Computed values

r2SCAN predicts that the antifluorite dimagnesium stannide (111) surface (3.9 Å thick film) has an IP of 3.8 eV.